First-principles data

We ran DFT-HSE06 on manganese adatom on a free-standing trigonal-prismatic (2H) WSe$_2$ monolayer (remark: not checked against measurements) and found that its binding energy of the free neutral atom to the sheet (positive if bound) is 0.10 eV.
When an adatom of Al on free-standing monolayer 1T-SnS2 is calculated with rev-vdW-DF2 (remark: depends on the cell's size; the adatom has sunk in, nearly as a split interstitial; the same atoms are lower as another defect; not checked against measurements), the binding energy of the free neutral atom to the sheet (positive if bound) is 3.81 eV.
We ran rev-vdW-DF2 on N adatom on freestanding monolayer 1T-ZrS$_2$ (remark: the same atoms are lower as another defect; not checked against measurements) and found that its binding energy of the free neutral atom to the sheet (positive if bound) is 2.33 eV.
When an adatom of F on the Se face on free-standing monolayer WSSe (Janus 2H) is calculated with rev-vdW-DF2 (remark: a carrier spreads over the cell; its spin or shape changed in this method; not checked against measurements), the binding energy of the free neutral atom to the sheet (positive if bound) is 1.94 eV.